Sr3Mn2TaO9 (space group P-3m1, no. 164) was studied in r2SCAN+U shifted to the HSE06 gap, where its RI (long-wavelength limit) equals 2.51, its electronic dielectric constant equals 6.28, its real refractive index (589 nm) equals 2.69, its zero-frequency electronic birefringence Δn(0) equals 0.632, its Δn at 589 nm equals 1.105 and its direct absorption edge (α = 1 μm⁻¹) equals 1.84 eV.
Within r2SCAN shifted to the HSE06 gap, Ba2CaReO6 (space group P-1) is found to have a RI (long-wavelength limit) of 3.22, an electronic dielectric constant of 10.4, a real refractive index (589 nm) of 0.08, a zero-frequency electronic birefringence Δn(0) of 1.008, a Δn at 589 nm of 0.067 and a direct absorption edge (α = 1 μm⁻¹) of 1.33 eV.
Within r2SCAN shifted to the HSE06 gap, copper(II) tantalate (space group Immm, no. 71) is found to have a RI (long-wavelength limit) of 2.16, an electronic dielectric constant of 4.67, a real refractive index (589 nm) of 2.23, a zero-frequency electronic birefringence Δn(0) of 0.210, a Δn at 589 nm of 0.232 and a reciprocal dispersive power of 24.
Within r2SCAN shifted to the HSE06 gap, CaHf7O15 (space group P1) is found to have a RI (long-wavelength limit) of 2.05, an electronic dielectric constant of 4.21, a real refractive index (589 nm) of 2.08, a zero-frequency electronic birefringence Δn(0) of 0.020, a Δn at 589 nm of 0.021 and a reciprocal dispersive power of 48.
Within r2SCAN shifted to the HSE06 gap, Ba3CaGe2 (space group Ibam, no. 72) is found to have a RI (long-wavelength limit) of 3.88, an electronic dielectric constant of 15.0, a real refractive index (589 nm) of 4.31, a zero-frequency electronic birefringence Δn(0) of 0.149, a Δn at 589 nm of 0.421 and a direct absorption edge (α = 1 μm⁻¹) of 0.40 eV.
C26H32Cl4N4O2Pt (space group P-1, no. 2) was studied in r2SCAN+rVV10 shifted to the HSE06 gap, where its RI (long-wavelength limit) equals 1.79, its electronic dielectric constant equals 3.20, its real refractive index (589 nm) equals 1.84, its zero-frequency electronic birefringence Δn(0) equals 0.222, its Δn at 589 nm equals 0.252 and its direct absorption edge (α = 1 μm⁻¹) equals 3.15 eV.
Sr2Sc2O5 (space group P4/mmm, no. 123) was studied in r2SCAN shifted to the HSE06 gap, where its RI (long-wavelength limit) equals 1.92, its electronic dielectric constant equals 3.69, its real refractive index (589 nm) equals 1.96, its zero-frequency electronic birefringence Δn(0) equals 0.014, its Δn at 589 nm equals 0.015 and its reciprocal dispersive power equals 35.
Within r2SCAN shifted to the HSE06 gap, Hg2CdO2(SeO4) (space group P-1) is found to have a RI (long-wavelength limit) of 1.96, an electronic dielectric constant of 3.82, a real refractive index (589 nm) of 2.00, a zero-frequency electronic birefringence Δn(0) of 0.175, a Δn at 589 nm of 0.192 and a direct absorption edge (α = 1 μm⁻¹) of 3.62 eV.
Within r2SCAN shifted to the HSE06 gap, TmRuF7 (space group P21/m, no. 11) is found to have a RI (long-wavelength limit) of 1.59, an electronic dielectric constant of 2.54, a real refractive index (589 nm) of 1.62, a zero-frequency electronic birefringence Δn(0) of 0.065, a Δn at 589 nm of 0.071 and a direct absorption edge (α = 1 μm⁻¹) of 4.08 eV.
Cs2RbSrBr5 (space group Immm, no. 71) was studied in r2SCAN+rVV10 shifted to the HSE06 gap, where its RI (long-wavelength limit) equals 1.62, its electronic dielectric constant equals 2.63, its real refractive index (589 nm) equals 1.65, its zero-frequency electronic birefringence Δn(0) equals 0.020, its Δn at 589 nm equals 0.021 and its reciprocal dispersive power equals 35.
Within r2SCAN+rVV10 shifted to the HSE06 gap, K3Br2Cl (space group P-3m1, no. 164) is found to have a RI (long-wavelength limit) of 1.59, an electronic dielectric constant of 2.54, a real refractive index (589 nm) of 1.61, a zero-frequency electronic birefringence Δn(0) of 0.001, a Δn at 589 nm of 0.001 and a reciprocal dispersive power of 42.
Within r2SCAN+U shifted to the HSE06 gap, NiZrF6 (space group R-3, no. 148) is found to have a RI (long-wavelength limit) of 1.50, an electronic dielectric constant of 2.26, a real refractive index (589 nm) of 1.52, a zero-frequency electronic birefringence Δn(0) of 0.004, a Δn at 589 nm of 0.004 and a reciprocal dispersive power of 64.
Within r2SCAN shifted to the HSE06 gap, RbLiFeSe2 (space group I-4m2, no. 119) is found to have a RI (long-wavelength limit) of 2.07, an electronic dielectric constant of 4.30, a real refractive index (589 nm) of 2.17, a zero-frequency electronic birefringence Δn(0) of 0.100, a Δn at 589 nm of 0.133 and a reciprocal dispersive power of 11.
K2MnNp2Se6 (space group C2/m, no. 12) was studied in r2SCAN+rVV10 shifted to the HSE06 gap, where its RI (long-wavelength limit) equals 2.40, its electronic dielectric constant equals 5.76, its real refractive index (589 nm) equals 2.59, its zero-frequency electronic birefringence Δn(0) equals 0.343, its Δn at 589 nm equals 0.784 and its direct absorption edge (α = 1 μm⁻¹) equals 1.90 eV.
Within r2SCAN shifted to the HSE06 gap with spin–orbit coupling, BaUO4 (space group Pbcm) is found to have a RI (long-wavelength limit) of 1.97, an electronic dielectric constant of 3.90, a real refractive index (589 nm) of 2.02, a zero-frequency electronic birefringence Δn(0) of 0.052, a Δn at 589 nm of 0.039 and a reciprocal dispersive power of 26.
Within r2SCAN+rVV10 shifted to the HSE06 gap, Ge4TeSe3 (space group Pmn21, no. 31) is found to have a RI (long-wavelength limit) of 5.32, an electronic dielectric constant of 28.3, a real refractive index (589 nm) of 5.05, a zero-frequency electronic birefringence Δn(0) of 0.995, a Δn at 589 nm of 1.102 and a direct absorption edge (α = 1 μm⁻¹) of 0.99 eV.
Within r2SCAN+rVV10 shifted to the HSE06 gap, Ra3PuSe7 (space group Imm2, no. 44) is found to have a RI (long-wavelength limit) of 2.59, an electronic dielectric constant of 6.72, a real refractive index (589 nm) of 2.43, a zero-frequency electronic birefringence Δn(0) of 0.130, a Δn at 589 nm of 0.515 and a direct absorption edge (α = 1 μm⁻¹) of 1.53 eV.
Within r2SCAN shifted to the HSE06 gap, Ra2Cu(OH)6 (space group P21/c, no. 14) is found to have a RI (long-wavelength limit) of 1.70, an electronic dielectric constant of 2.89, a real refractive index (589 nm) of 1.72, a zero-frequency electronic birefringence Δn(0) of 0.026, a Δn at 589 nm of 0.030 and a reciprocal dispersive power of 55.
potassium methanoate (space group Cmcm, no. 63) was studied in r2SCAN shifted to the HSE06 gap, where its RI (long-wavelength limit) equals 1.50, its electronic dielectric constant equals 2.26, its real refractive index (589 nm) equals 1.52, its zero-frequency electronic birefringence Δn(0) equals 0.209, its Δn at 589 nm equals 0.221 and its reciprocal dispersive power equals 62.
Within r2SCAN+rVV10 shifted to the HSE06 gap, PuOCl2 (space group Immm, no. 71) is found to have a RI (long-wavelength limit) of 2.02, an electronic dielectric constant of 4.09, a real refractive index (589 nm) of 2.12, a zero-frequency electronic birefringence Δn(0) of 0.411, a Δn at 589 nm of 0.542 and a direct absorption edge (α = 1 μm⁻¹) of 3.05 eV.
Tl3Bi2PuSe6 (space group C2/m, no. 12) was studied in r2SCAN+rVV10 shifted to the HSE06 gap, where its RI (long-wavelength limit) equals 3.27, its electronic dielectric constant equals 10.7, its real refractive index (589 nm) equals 3.85, its zero-frequency electronic birefringence Δn(0) equals 0.027, its Δn at 589 nm equals 0.063 and its direct absorption edge (α = 1 μm⁻¹) equals 2.02 eV.
NaYZnSe3 (space group P21/m, no. 11) was studied in r2SCAN+rVV10 shifted to the HSE06 gap, where its RI (long-wavelength limit) equals 2.35, its electronic dielectric constant equals 5.54, its real refractive index (589 nm) equals 2.50, its zero-frequency electronic birefringence Δn(0) equals 0.115, its Δn at 589 nm equals 0.152 and its reciprocal dispersive power equals 12.
Within r2SCAN+rVV10 shifted to the HSE06 gap, C12H24N6O6S4 (space group P-1, no. 2) is found to have a RI (long-wavelength limit) of 1.71, an electronic dielectric constant of 2.91, a real refractive index (589 nm) of 1.74, a zero-frequency electronic birefringence Δn(0) of 0.183, a Δn at 589 nm of 0.216 and a reciprocal dispersive power of 28.
Within r2SCAN shifted to the HSE06 gap, Ba3PuO6 (space group P21/c) is found to have a RI (long-wavelength limit) of 1.99, an electronic dielectric constant of 3.94, a real refractive index (589 nm) of 2.04, a zero-frequency electronic birefringence Δn(0) of 0.025, a Δn at 589 nm of 0.030 and a reciprocal dispersive power of 26.